crystal & system & method & remark & C_Q(¹⁷O) [MHz] \\
\hline
InGaZnO$_{4}$ (amorphous, quench rate = 3 K/ps) & O atom (bonded to 1 In, 1 Ga and 2 Zn at 1.87 to 2.32 Å), defect-free, quenched sample 1 & r2SCAN with semicore states & such values missed their lab check; a learned potential made the glass & -2.30 \\